Calculated properties

NiSiSe, (100) film, about 8 Å thick by DFT-HSE06 → ionization potential (IP) 4.9 eV
Cd4ZnSeTe4 (I-4m2), (100) surface, 4.5 Å film by optPBE-vdW → ionization potential (IP) 5.5 eV